[DFT (r2SCAN)] IrAsTe (space group Pmn2₁, #31): calculated energy gap = 0.20 eV
[DFT (PBEsol)] Na₃ReO₄ (space group I-42m, #121): atomic volume = 14.2 Å3/atom
[DFT (r2SCAN)] ordered Hf₀.₅Zr₀.₅RhAs (space group P-4m2, #115): enthalpy of formation = -1.12 eV per atom
[SG4] Ir₅Au (space group P4/mmm, #123): elastic stiffness c33 = 467.1 GPa, elastic stiffness c44 = 162.5 GPa, Poisson's ratio (Hill) = 0.291, longitudinal sound speed in the polycrystalline material = 5.003 km/s, speed of sound (shear waves, polycrystal) = 2.716 km/s, Debye characteristic temperature from elastic data = 369.8 K